{"formula": "SiH3N(CH3)2 adsorbed on Ni-terminated δ-Ni2Si(100) (axes b < a < c)", "xc": "rev-vdW-DF2", "remark": "some starts fell apart, so it may be short-lived", "maximum Si-H bond length within the adsorbate [Å]": 1.76}
{"formula": "decomposition of CHNH₂* into NH₂* + CH* on the Si-terminated (021) facet of TiSi₂ in the C49 structure (cell axes a < c < b)", "xc": "harmonic transition-state theory on RPBE//rev-vdW-DF2", "log₁₀ of the forward rate constant kf (s⁻¹) at 200 °C": 3.0, "log₁₀ of the forward rate constant kf (s⁻¹) at 300 °C": 4.8, "log₁₀ of the forward rate constant kf (s⁻¹) at 400 °C": 6.1, "log10 of the reverse reaction rate per site in s⁻¹ at unit coverages and 300 °C": -9.8}
{"formula": "gaseous Ta(O)H", "case": "name: hydridooxotantalum", "xc": "CCSD(T)//ωB97X-D3(BJ)", "remark": "not checked against measurements; a ground state's spin is unsure; spin-contaminated", "vertical EA [eV]": 1.43, "electron affinity E(optimized neutral) − E(optimized anion) [eV]": 1.49}
{"formula": "amorphous HfO₂ with 6.7×10¹⁴ OH/cm²", "case": "inhibitor layer of methoxytrimethylsilane (bound by SiMe3(OMe) + H* → SiC3H9* + CH4O), 1.19 nm² cell, 0.8 molecules per nm²", "xc": "r2SCAN+rVV10", "remark": "one patch of a glass that a learned potential made", "mean d(Si-O) of the bonds to the surface [Å]": 1.63, "Bader charge of the largest adsorbed moiety of a molecule, averaged over the molecules [e]": 0.83, "μ_cell(inhibited) − μ_cell(uninhibited), positive for the positive end outward [e Å]": -0.02}